BaCu2O2 in I41/amd, +3% biaxial strain in the (001) plane, other dimensions held
functional: DFT-r2SCAN
mean distance to the nearest neighbour: 2.008 Å
longest distance from Ba to its first shell of neighbours: 2.952 Å